DFT results

1. MgC2 in P42/mnm, (100) surface, 11.8 Å film: DFT (LDA) calculated band gap 1.93 eV
2. HgZn2S2Se in R3m, (11-20) surface, 7.9 Å film: DFT-PBEsol calculated band gap 1.49 eV
3. (100)-oriented Y₄Ru₃Ni surface in I4/mmm, #139, slab thickness = 7.1 Å: hybrid DFT (HSE06) calculated band gap 0.00 eV
4. (110)-oriented CaY₂Au₂CuIn₃ surface in Amm2, #38, slab thickness = 7.1 Å: DFT (r2SCAN) calculated band gap 0.00 eV
5. Hf₄SSe₆Te in Cm, #8, freestanding sheet, N = 2 layers: vdW-DF2 calculated band gap 0.30 eV
6. Mg₄PtPdGe₂, (112̄0) surface slab, approx. thickness 9 Å, Cd instead of the outermost Mg: AM05 calculated band gap 0.00 eV
7. FePt₄Pd, (101) surface slab, thickness: approx. 11 Å: hybrid DFT (HSE06) calculated band gap 0.00 eV
8. (010)-oriented La₅YSb₆ surface in C2/m, #12, slab thickness = 13.6 Å: DFT-PBEsol calculated band gap 0.00 eV
9. BaSrMg₂In₆ in C222, #21: hybrid DFT (HSE06) calculated band gap 0.00 eV
10. LaCO₃F in P6̄2m, #189: DFT (r2SCAN) calculated band gap 4.97 eV
11. (101)-oriented BaMn₂Ge₂ surface in I4/mmm, #139, slab thickness = 7.7 Å: DFT-PBEsol calculated band gap 0.00 eV
12. ordered In₀.₆Al₀.₄Sb in Imm2, #44: hybrid DFT (HSE06) calculated band gap 1.01 eV
13. Tl2MnGeCl6 in R-3: hybrid DFT (HSE06) (remark: not the ground state) calculated band gap 3.03 eV
14. (010)-oriented In₂MnTeO₈ surface in Cmmm, #65, slab thickness = 10.4 Å: DFT (r2SCAN) calculated band gap 0.84 eV
15. ScPdAuZn in F-43m, (110) surface, 6.8 Å film: HISS+SOC calculated band gap 0.00 eV
16. SrMoO₄ in P2₁/c, #14: HISS calculated band gap 6.66 eV